DFT results

1. β-Si3N4(0001) surface with 6.0 NH2/nm² and 6.0 NH/nm², reaction N-H* + As(NMe2)3 → N-As(NMe2)2* + HNMe2 (first ligand exchange), periodic cell with a 1.50 nm² cross section: HSE06-D3(BJ)//r²SCAN+rVV10 (remark: not checked against measurements; includes a rearrangement after desorption) desorption energy of the gaseous product -1.20 eV
2. uncovered GaSb (110) crystal face, etch step *SbH2 + *SbH → *Sb + SbH3(g) (SbH3 forming from SbH2 and a neighbouring SbH; once the site has reacted with 3 HBr), periodic slab with a lateral area of 1.58 nm²: rev-vdW-DF2//r²SCAN+rVV10 (remark: not checked against measurements; a better way to the gas may need less; includes a rearrangement after desorption; other bonds change too) desorption energy of the gaseous product 0.51 eV
3. Ge(100)-(2×1), with one H on each dimer atom, reaction Ge-H* + SiH(NMe2)3 → Ge-SiH(NMe2)2* + HNMe2 (ligand exchange on a hydrogen-ended surface), 1.28 nm² cell: HSE06-D3(BJ)//r²SCAN+rVV10 (remark: not checked against measurements; includes a rearrangement after desorption) desorption energy of the gaseous product -0.13 eV
4. a-SiO2 with 2.1 OSiMe3/nm² and 2.1 OH/nm², etch step (*O)3Si(OH) + HF(g) + HF(g) → (*O)2SiF(OH) + *OH + HF(g) (HF breaking the Si-O back bond, with a second HF as the proton's relay), Si site with initial Si-O bond lengths of 1.60, 1.61, 1.62 and 1.65 Å, cleavage of the 1.60 Å bond, 1.45 nm² surface cell: RPBE//r²SCAN+rVV10 (remark: not checked against measurements; a better way to the gas may need less; one patch of a glass that a learned potential made; one site of one small amorphous model) desorption energy of the gaseous product 0.13 eV